Simulation summary

Calculations on CsCl-type CoGa (-2.4% uniaxial strain along [110]) with PET-OMAD-S (machine-learned potential) yield an elastic strain energy of 1.877 meV atom⁻¹ and a σ (uniaxial, tension positive) of -1.847 GPa.